Relaxed structures from a DFT study of the Se vacancy at the Zn core of the 30° Shockley partial in ZnSe (F-43m)

They can include metastable forms and reference structures, such as a clean host or a free molecule. Learned potentials proposed many of the starting structures, and made any amorphous part.

The defect in the perfect supercell (Se287Zn288, charge -2), relaxed in r2SCAN:
575
Lattice="20.8208 -19.63 0 20.8208 19.63 0 0 0 16.0279" pbc="T T T"
Se 11.57 -10.637 -0.001
Zn 9.254 -6.542 -0.001
Se 9.253 -4.087 -0.001
Se 23.125 -4.093 -0.001
Se 37.033 -4.109 0.031
Zn 4.62 -3.268 0
Zn 25.448 -3.276 0.001
Se 4.624 -0.813 -0.001
Zn 30.077 3.269 0.002
Se 16.194 5.728 0.002
Se 23.135 5.725 -0.002
Se 30.072 5.732 0.001
Zn 18.506 6.551 0
Se 18.508 8.997 0.004
Se 25.449 8.998 0
Zn 20.815 9.821 0.003
Zn 27.761 9.816 0
Zn 13.888 9.853 0.009
Se 13.903 12.269 0.025
Se 20.823 12.27 0.004
Se 27.763 12.272 0
Zn 23.127 13.089 0.002
Se 23.135 15.543 0.004
Zn 18.483 16.341 0.013
Zn 16.194 13.089 0.059
Se 33.481 -4.044 1.81
Zn 19.649 -16.374 2
Se 19.665 -13.913 2.001
Se 26.608 -13.898 2
Zn 15.036 -13.108 1.996
Zn 21.977 -13.09 2
Se 15.039 -10.646 2
Se 21.986 -10.635 1.999
Se 28.93 -10.618 1.997
Zn 10.413 -9.82 2.002
Zn 17.353 -9.826 2
Zn 24.305 -9.81 1.996
Zn 31.249 -9.768 1.993
Se 10.413 -7.362 2.002
Se 17.352 -7.368 2.001
Se 24.309 -7.358 1.996
Se 31.25 -7.335 1.981
Zn 12.726 -6.546 2.002
Zn 19.669 -6.55 2
Zn 26.639 -6.536 1.981
Zn 33.577 -6.451 1.986
Se 5.783 -4.084 2.005
Se 12.723 -4.09 2.001
Se 19.661 -4.094 2.001
Se 26.621 -4.084 1.992
Zn 8.094 -3.266 2.003
Zn 15.036 -3.27 2.001
Zn 21.979 -3.276 2.002
Zn 28.969 -3.283 1.96
Zn 35.784 -3.333 1.988
Se 1.147 -0.818 1.998
Se 8.095 -0.812 2.001
Se 15.034 -0.816 2.001
Se 21.977 -0.821 1.999
Se 28.92 -0.821 1.99
Se 35.842 -0.845 1.983
Zn 3.455 0.001 2
Zn 10.407 0.011 2.001
Zn 17.35 0.002 2
Zn 24.299 -0.005 1.995
Zn 31.258 -0.048 1.959
Zn 38.136 -0.033 1.994
Se 31.231 2.433 1.993
Se 38.165 2.436 1.998
Se 3.467 2.456 2
Se 10.409 2.463 2
Se 17.349 2.454 2.002
Se 24.29 2.452 1.999
Zn 33.548 3.233 1.982
Zn 5.779 3.281 2.001
Zn 12.721 3.291 1.999
Zn 19.664 3.273 2
Zn 26.61 3.264 1.996
Se 12.722 5.739 1.997
Se 19.664 5.724 2.003
Se 26.605 5.724 2
Se 33.546 5.704 1.996
Zn 21.977 6.545 2.002
Zn 28.92 6.541 2.003
Zn 8.103 6.567 2
Zn 15.039 6.557 2.009
Se 15.043 8.997 2.015
Se 21.979 8.997 2.006
Se 28.919 9 2.003
Zn 17.353 9.812 2.017
Zn 24.289 9.818 2.003
Se 17.378 12.251 2.042
Se 24.293 12.271 2.005
Zn 19.669 13.086 2.017
Zn 26.602 13.091 2.003
Se 19.672 15.536 2.019
Zn 21.97 16.356 2.011
Zn 32.461 -3.323 3.895
Se 20.817 -17.182 4.005
Zn 23.126 -16.361 4.005
Se 16.195 -13.915 4.004
Se 23.136 -13.905 4.005
Zn 18.506 -13.097 4.003
Zn 25.45 -13.08 4.003
Se 11.57 -10.642 4.004
Se 18.512 -10.639 4.004
Se 25.455 -10.629 4.003
Zn 13.884 -9.826 4.003
Zn 20.828 -9.819 4.003
Zn 27.775 -9.801 3.999
Se 13.882 -7.367 4.005
Se 20.829 -7.364 4.003
Se 27.772 -7.354 3.999
Zn 9.256 -6.542 4.006
Zn 16.197 -6.549 4.004
Zn 23.151 -6.545 3.998
Zn 30.101 -6.534 3.979
Se 9.254 -4.087 4.006
Se 16.19 -4.093 4.004
Se 23.141 -4.091 4.001
Se 30.1 -4.085 3.985
Se 36.993 -4.089 4.016
Zn 4.621 -3.268 4.01
Zn 11.566 -3.267 4.005
Zn 18.505 -3.275 4.003
Zn 25.469 -3.279 3.993
Se 4.622 -0.814 4.005
Se 11.564 -0.813 4.005
Se 18.504 -0.821 4.003
Se 25.45 -0.82 3.999
Se 32.392 -0.844 3.986
Se 39.318 -0.826 4.004
Zn 6.933 0.007 4.005
Zn 13.878 0.009 4.004
Zn 20.822 -0.003 4
Zn 27.776 -0.011 3.989
Zn 34.701 -0.029 3.98
Zn 41.623 -0.011 4.004
Se 34.699 2.44 4
Se 6.939 2.459 4.005
Se 13.877 2.46 4.004
Se 20.82 2.451 4.003
Se 27.763 2.451 3.999
Zn 9.252 3.286 4.004
Zn 16.193 3.279 4.008
Zn 23.136 3.27 4
Zn 30.087 3.252 3.993
Zn 37.008 3.252 3.999
Se 9.256 5.735 4.004
Se 16.194 5.727 4.013
Se 23.135 5.724 4.004
Se 30.076 5.717 4.002
Zn 18.509 6.543 4.011
Zn 25.449 6.543 4.002
Zn 32.393 6.525 3.999
Zn 11.571 6.568 4.003
Se 11.57 9.012 4.003
Se 18.514 8.989 4.02
Se 25.45 8.998 4.005
Zn 13.883 9.849 4.008
Zn 20.821 9.815 4.013
Zn 27.762 9.818 4.005
Se 13.872 12.291 4.015
Se 20.832 12.266 4.021
Se 27.764 12.273 4.006
Zn 16.184 13.094 4.019
Zn 23.136 13.088 4.013
Se 23.136 15.542 4.016
Zn 18.478 16.345 4.009
Zn 19.654 -16.37 6.009
Se 19.665 -13.91 6.009
Se 26.607 -13.9 6.008
Zn 15.038 -13.102 6.008
Zn 21.977 -13.089 6.008
Se 15.04 -10.641 6.008
Se 21.983 -10.634 6.008
Se 28.924 -10.623 6.008
Zn 10.415 -9.822 6.008
Zn 17.354 -9.823 6.008
Zn 24.301 -9.812 6.008
Zn 31.242 -9.79 6.009
Se 10.413 -7.364 6.009
Se 17.354 -7.366 6.008
Se 24.3 -7.359 6.006
Se 31.234 -7.347 6.008
Zn 12.726 -6.546 6.008
Zn 19.672 -6.549 6.006
Zn 26.624 -6.538 6.005
Zn 33.556 -6.515 6.025
Se 5.787 -4.085 6.011
Se 12.722 -4.09 6.008
Se 19.661 -4.094 6.004
Se 26.621 -4.085 6
Se 33.515 -4.069 6.037
Zn 8.096 -3.266 6.01
Zn 15.036 -3.271 6.008
Zn 21.979 -3.276 5.999
Zn 28.959 -3.28 5.99
Zn 35.835 -3.292 6.025
Se 1.149 -0.82 6.01
Se 8.095 -0.812 6.009
Se 15.034 -0.816 6.008
Se 21.975 -0.821 6.003
Se 28.92 -0.82 5.997
Se 35.846 -0.826 6.009
Zn 3.458 -0.001 6.01
Zn 10.407 0.01 6.009
Zn 17.35 0 6.007
Zn 24.295 -0.004 5.998
Zn 31.252 -0.037 5.991
Zn 38.153 -0.02 6.01
Se 31.232 2.435 6.001
Se 38.167 2.444 6.009
Se 3.467 2.454 6.009
Se 10.409 2.461 6.009
Se 17.349 2.451 6.01
Se 24.289 2.453 6.003
Zn 33.546 3.249 6.005
Zn 5.779 3.278 6.009
Zn 12.723 3.288 6.009
Zn 19.666 3.267 6.008
Zn 26.608 3.268 5.999
Se 12.723 5.736 6.01
Se 19.668 5.717 6.011
Se 26.605 5.727 6.005
Se 33.545 5.714 6.007
Zn 21.98 6.541 6.01
Zn 28.921 6.542 6
Zn 8.101 6.559 6.008
Zn 15.036 6.567 6.014
Se 15.032 9.014 6.021
Se 21.985 8.993 6.013
Se 28.92 9 6.006
Zn 17.347 9.823 6.018
Zn 24.294 9.815 6.011
Se 17.349 12.27 6.024
Se 24.301 12.269 6.013
Zn 19.656 13.088 6.018
Zn 26.608 13.091 6.011
Se 19.648 15.54 6.021
Zn 21.957 16.353 6.015
Se 20.816 -17.182 8.013
Zn 23.126 -16.361 8.013
Se 16.194 -13.914 8.013
Se 23.136 -13.906 8.012
Zn 18.506 -13.097 8.014
Zn 25.45 -13.081 8.013
Se 11.571 -10.639 8.013
Se 18.511 -10.639 8.012
Se 25.454 -10.63 8.012
Zn 13.884 -9.824 8.013
Zn 20.827 -9.82 8.013
Zn 27.774 -9.802 8.016
Se 13.883 -7.366 8.012
Se 20.826 -7.365 8.011
Se 27.769 -7.354 8.014
Zn 9.257 -6.543 8.013
Zn 16.197 -6.548 8.011
Zn 23.147 -6.547 8.013
Zn 30.096 -6.535 8.029
Se 9.255 -4.087 8.013
Se 16.191 -4.092 8.011
Se 23.127 -4.093 8.002
Se 30.084 -4.084 8.011
Se 36.979 -4.086 8.047
Zn 4.621 -3.268 8.014
Zn 11.567 -3.267 8.012
Zn 18.507 -3.275 8.009
Zn 25.447 -3.276 7.993
Se 4.622 -0.814 8.015
Se 11.565 -0.813 8.012
Se 18.506 -0.821 8.01
Se 25.443 -0.818 8
Se 32.386 -0.829 8.011
Se 39.316 -0.826 8.017
Zn 6.933 0.007 8.013
Zn 13.879 0.009 8.012
Zn 20.823 -0.004 8.008
Zn 27.766 -0.005 8
Zn 34.701 -0.024 8.029
Zn 41.623 -0.011 8.016
Se 20.821 2.45 8.012
Se 34.698 2.443 8.014
Se 6.939 2.459 8.013
Se 13.877 2.461 8.014
Se 27.759 2.457 8.001
Zn 9.252 3.286 8.013
Zn 16.193 3.279 8.012
Zn 23.137 3.268 8.009
Zn 30.077 3.271 7.995
Zn 37.008 3.253 8.017
Se 9.256 5.735 8.013
Se 16.194 5.728 8.014
Se 23.136 5.723 8.013
Se 30.073 5.731 8.004
Zn 18.509 6.542 8.013
Zn 25.45 6.542 8.01
Zn 32.394 6.529 8.014
Zn 11.571 6.568 8.015
Se 11.57 9.013 8.016
Se 18.515 8.989 8.013
Se 25.451 8.998 8.014
Zn 20.822 9.815 8.015
Zn 27.763 9.817 8.011
Zn 13.881 9.856 8.031
Se 13.865 12.302 8.047
Se 20.832 12.265 8.013
Se 27.765 12.272 8.014
Zn 16.182 13.095 8.028
Zn 23.136 13.088 8.014
Se 23.134 15.541 8.014
Zn 18.471 16.345 8.031
Zn 32.424 -3.298 8.144
Zn 19.649 -16.374 10.018
Se 19.665 -13.913 10.017
Se 26.608 -13.899 10.017
Zn 15.038 -13.105 10.02
Zn 21.977 -13.092 10.017
Se 15.04 -10.643 10.017
Se 21.984 -10.636 10.017
Se 28.928 -10.619 10.019
Zn 10.414 -9.819 10.015
Zn 17.353 -9.825 10.017
Zn 24.302 -9.813 10.02
Zn 31.248 -9.774 10.026
Se 10.414 -7.361 10.017
Se 17.352 -7.368 10.015
Se 24.302 -7.361 10.017
Se 31.241 -7.337 10.034
Zn 12.727 -6.545 10.016
Zn 19.669 -6.55 10.015
Zn 26.63 -6.539 10.029
Se 5.784 -4.085 10.017
Se 12.724 -4.089 10.016
Se 19.659 -4.095 10.012
Se 26.578 -4.088 9.999
Zn 8.095 -3.266 10.017
Zn 15.038 -3.27 10.015
Zn 21.977 -3.276 10.008
Zn 28.905 -3.276 10
Se 1.146 -0.819 10.023
Se 8.095 -0.812 10.017
Se 15.035 -0.816 10.015
Se 21.976 -0.821 10.011
Se 28.907 -0.812 9.998
Se 35.84 -0.836 10.034
Zn 3.454 0 10.019
Zn 10.407 0.011 10.016
Zn 17.351 0.002 10.014
Zn 24.297 -0.005 10.009
Zn 31.229 0.01 10.001
Zn 38.141 -0.03 10.026
Se 38.165 2.438 10.02
Se 3.466 2.455 10.018
Se 10.409 2.463 10.018
Se 17.35 2.454 10.015
Se 24.291 2.452 10.011
Se 31.22 2.474 10
Zn 33.548 3.242 10.03
Zn 5.779 3.28 10.017
Zn 12.722 3.292 10.018
Zn 19.666 3.272 10.015
Zn 26.61 3.266 10.01
Se 12.722 5.74 10.022
Se 19.666 5.723 10.019
Se 26.605 5.726 10.013
Se 33.547 5.712 10.018
Zn 21.979 6.544 10.017
Zn 28.919 6.544 10.009
Zn 8.102 6.565 10.017
Zn 15.037 6.562 10.017
Se 15.04 9.004 10.023
Se 21.981 8.996 10.02
Se 28.919 9.002 10.014
Zn 17.353 9.813 10.017
Zn 24.291 9.816 10.018
Se 17.375 12.253 10.002
Se 24.295 12.27 10.02
Zn 19.668 13.086 10.017
Zn 26.603 13.09 10.018
Se 19.664 15.536 10.021
Zn 21.964 16.355 10.017
Zn 33.561 -6.47 10.085
Zn 35.796 -3.312 10.084
Se 33.465 -4.033 10.255
Se 20.812 -17.186 12.022
Zn 23.121 -16.362 12.022
Se 16.194 -13.925 12.022
Se 23.136 -13.907 12.021
Zn 18.503 -13.104 12.022
Zn 25.451 -13.079 12.023
Se 11.57 -10.635 12.019
Se 18.509 -10.645 12.02
Se 25.461 -10.629 12.022
Zn 13.884 -9.823 12.02
Zn 20.824 -9.824 12.02
Zn 27.782 -9.794 12.032
Se 13.883 -7.364 12.019
Se 20.822 -7.368 12.018
Se 27.789 -7.352 12.027
Zn 9.255 -6.542 12.02
Zn 16.197 -6.548 12.019
Zn 23.142 -6.548 12.018
Se 9.254 -4.086 12.02
Se 16.192 -4.092 12.018
Se 23.12 -4.094 12.013
Se 30.009 -4.079 11.99
Se 37.015 -4.108 12.041
Zn 4.62 -3.268 12.021
Zn 11.566 -3.267 12.019
Zn 18.509 -3.274 12.017
Zn 25.44 -3.275 12.008
Se 4.624 -0.813 12.021
Se 11.566 -0.813 12.019
Se 18.506 -0.82 12.017
Se 25.446 -0.818 12.011
Se 32.354 -0.767 11.991
Se 39.305 -0.834 12.03
Zn 6.934 0.01 12.02
Zn 13.88 0.009 12.019
Zn 20.825 -0.003 12.016
Zn 27.777 -0.013 12.019
Zn 41.606 -0.014 12.028
Se 34.701 2.418 12.029
Se 6.941 2.463 12.02
Se 13.879 2.46 12.019
Se 20.822 2.451 12.018
Se 27.758 2.453 12.012
Zn 37.002 3.238 12.033
Zn 9.253 3.294 12.021
Zn 16.194 3.281 12.019
Zn 23.139 3.269 12.017
Zn 30.073 3.277 12.009
Se 9.259 5.743 12.021
Se 16.194 5.728 12.02
Se 23.136 5.724 12.02
Se 30.071 5.737 12.014
Zn 25.45 6.542 12.018
Zn 32.392 6.533 12.02
Zn 11.569 6.587 12.027
Zn 18.507 6.551 12.022
Se 11.574 9.029 12.03
Se 18.509 8.997 12.027
Se 25.45 8.998 12.021
Zn 20.816 9.82 12.023
Zn 27.762 9.816 12.02
Zn 13.886 9.864 12.03
Se 13.897 12.286 12.046
Se 20.823 12.27 12.028
Se 27.763 12.272 12.021
Zn 16.194 13.089 11.986
Zn 23.128 13.089 12.024
Se 23.135 15.542 12.022
Zn 18.472 16.339 12.028
Zn 30.13 -6.513 12.089
Zn 34.689 -0.069 12.086
Zn 32.322 -3.231 12.577
Zn 19.616 -16.409 14.023
Se 19.653 -13.939 14.023
Se 26.627 -13.881 14.022
Zn 15.038 -13.102 14.023
Zn 21.964 -13.104 14.023
Se 15.04 -10.641 14.023
Se 21.977 -10.647 14.022
Se 28.984 -10.572 14.022
Zn 10.413 -9.819 14.023
Zn 17.353 -9.825 14.023
Zn 24.295 -9.819 14.022
Zn 31.304 -9.62 14.023
Se 10.412 -7.361 14.024
Se 17.352 -7.367 14.022
Se 24.293 -7.367 14.021
Se 31.458 -7.184 14.017
Zn 12.726 -6.545 14.023
Zn 19.669 -6.549 14.022
Zn 26.62 -6.545 14.022
Se 5.784 -4.085 14.024
Se 12.723 -4.089 14.023
Se 19.66 -4.094 14.022
Se 26.561 -4.094 14.017
Zn 8.094 -3.266 14.023
Zn 15.037 -3.27 14.022
Zn 21.979 -3.276 14.021
Zn 28.892 -3.31 14.014
Se 35.767 -1.094 14.018
Se 1.152 -0.819 14.024
Se 8.096 -0.812 14.023
Se 15.036 -0.816 14.022
Se 21.977 -0.821 14.02
Se 28.924 -0.825 14.01
Zn 38.018 -0.139 14.024
Zn 3.458 0.005 14.024
Zn 10.408 0.011 14.022
Zn 17.352 0.002 14.021
Zn 24.299 -0.007 14.018
Zn 31.256 0.033 14.014
Se 38.137 2.366 14.023
Se 3.474 2.461 14.023
Se 10.41 2.463 14.022
Se 17.35 2.454 14.022
Se 24.292 2.451 14.02
Se 31.218 2.491 14.017
Zn 5.786 3.295 14.023
Zn 12.723 3.291 14.022
Zn 19.666 3.273 14.022
Zn 26.612 3.266 14.018
Zn 33.549 3.25 14.023
Se 12.726 5.738 14.023
Se 19.665 5.724 14.025
Se 26.605 5.725 14.022
Se 33.547 5.718 14.022
Zn 21.977 6.546 14.023
Zn 28.92 6.542 14.023
Zn 8.123 6.607 14.023
Zn 15.04 6.566 14.025
Se 15.041 9.003 14.03
Se 21.979 8.998 14.027
Se 28.919 9.001 14.024
Zn 17.344 9.842 14.03
Zn 24.289 9.817 14.025
Se 17.342 12.278 14.035
Se 24.294 12.271 14.026
Zn 19.64 13.087 14.03
Zn 26.602 13.09 14.025
Se 19.665 15.539 14.031
Zn 21.962 16.353 14.026
Zn 34.058 -5.905 14.066
Zn 35.456 -3.923 14.066
Zn 32.313 -3.225 14.99
Se 20.813 -17.185 16.024
Zn 23.122 -16.361 16.023
Se 16.193 -13.929 16.023
Se 23.138 -13.905 16.024
Zn 18.502 -13.106 16.023
Zn 25.453 -13.076 16.022
Se 18.509 -10.646 16.025
Se 25.465 -10.626 16.022
Zn 13.883 -9.824 16.026
Zn 20.824 -9.824 16.024
Zn 27.786 -9.788 16.012
Se 13.883 -7.365 16.026
Se 20.823 -7.368 16.025
Se 27.801 -7.346 16.012
Zn 16.197 -6.548 16.026
Zn 23.143 -6.548 16.024
Zn 30.144 -6.506 15.95
Se 16.192 -4.092 16.026
Se 30.097 -4.069 15.987
Zn 11.566 -3.267 16.026
Zn 18.508 -3.274 16.025
Se 32.374 -0.853 15.986
Se 11.565 -0.813 16.026
Se 18.506 -0.82 16.025
Se 25.449 -0.819 16.021
Se 39.306 -0.832 16.018
Zn 34.686 -0.085 15.955
Zn 6.934 0.01 16.026
Zn 13.879 0.008 16.025
Zn 20.824 -0.003 16.023
Zn 27.781 -0.016 16.005
Zn 41.606 -0.013 16.02
Se 34.7 2.405 16.012
Se 6.941 2.463 16.025
Se 13.879 2.46 16.025
Se 20.821 2.451 16.025
Se 27.76 2.45 16.022
Zn 36.999 3.233 16.013
Zn 9.253 3.293 16.024
Zn 16.194 3.28 16.026
Zn 23.138 3.269 16.023
Se 9.258 5.743 16.024
Zn 25.45 6.542 16.025
Zn 32.392 6.531 16.025
Zn 11.568 6.587 16.019
Se 11.573 9.028 16.016
